Computed values

Q: What does LAK on r2SCAN geometries give for a Zn atom (neighbours O at 1.93, 2.01 and 2.02 Å; H at 1.68 and 1.99 Å; nearest metal Zn at 2.65 Å; 1.68 Å from the defect) at an O vacancy holding two H (charge +1; as two H on metals; the missing O was bonded to 1 In and 3 Zn; nearest metals Zn at 1.8 Å, Zn at 1.9 Å, Zn at 2.1 Å, In at 2.6 Å and Ga at 3.2 Å) in amorphous 1:1:4 indium-gallium-zinc oxide (remark: a learned potential made the glass; the isotropic part lacks core polarization; this form is never the stable one in HSE06)?
A: The isotropic ⁶⁷Zn hyperfine coupling is 0.3 MHz, the principal ⁶⁷Zn hyperfine value (smallest in size) is 0.5 MHz, the principal ⁶⁷Zn hyperfine value (middle in size) is -12.0 MHz and the principal ⁶⁷Zn hyperfine value (largest in size) is 12.2 MHz.